DFT results

formula & symmetry & system & theory & remark & result \\
\hline
Fe5Al4Si & P4/mmm & (105) surface & RPBE & on (105), next to Al and Fe & dissociation barrier of adsorbed N$_2$ (RPBE) 2.16 eV; RPBE activation energy for N$_2$ dissociation from the gas phase 1.77 eV; RPBE energy of N$_2$ fragments coadsorbed on neighboring sites 0.43 eV; N$_2$ dissociation TS energy (RPBE) 1.77 eV \\
MoFeP & Pnma & (210) surface & RPBE & on (210), next to Fe and Mo & dissociation barrier of adsorbed N$_2$ (RPBE) 1.39 eV; RPBE activation energy for N$_2$ dissociation from the gas phase 1.04 eV; RPBE energy of N$_2$ fragments coadsorbed on neighboring sites 0.50 eV; N$_2$ dissociation TS energy (RPBE) 1.04 eV \\
Sc-Rh-Sn compound Sc$_4$Rh$_3$Sn & No. 123 & (001) surface plane & RPBE & on the Sc side of (001), next to Rh and Sc & dissociation barrier of adsorbed N$_2$ (RPBE) 1.24 eV; RPBE energy of N$_2$ fragments coadsorbed on neighboring sites -4.99 eV \\
iron boride (Fe$_{23}$B$_6$) & No. 65 & (010) surface plane & RPBE & on the second side of (010), next to B and Fe & dissociation barrier of adsorbed N$_2$ (RPBE) 2.99 eV; RPBE activation energy for N$_2$ dissociation from the gas phase 2.55 eV; RPBE energy of N$_2$ fragments coadsorbed on neighboring sites -0.16 eV; N$_2$ dissociation TS energy (RPBE) 2.55 eV \\
rubidium phosphide (Rb$_4$P$_3$) & No. 63 & (021) surface plane & RPBE & on (021), next to P and Rb & dissociation barrier of adsorbed N$_2$ (RPBE) 2.57 eV; RPBE activation energy for N$_2$ dissociation from the gas phase 2.37 eV; RPBE energy of N$_2$ fragments coadsorbed on neighboring sites 0.11 eV; N$_2$ dissociation TS energy (RPBE) 2.37 eV \\
lanthanum gallium oxide (La$_3$GaO) & No. 221 & (100) surface plane & RPBE & on the La2O side of (100), next to Ga and La & dissociation barrier of adsorbed N$_2$ (RPBE) 0.89 eV; RPBE energy of N$_2$ fragments coadsorbed on neighboring sites -2.79 eV \\
Mn2Fe7Si3 & Cmcm & (010) surface & RPBE & on (010), next to Fe and Mn & dissociation barrier of adsorbed N$_2$ (RPBE) 1.11 eV; RPBE activation energy for N$_2$ dissociation from the gas phase 0.75 eV; N$_2$ dissociation TS energy (RPBE) 0.75 eV \\
Ca2La4CoGe5 & P21/m & (001) surface & RPBE & on (001), next to Co and La & dissociation barrier of adsorbed N$_2$ (RPBE) 1.18 eV \\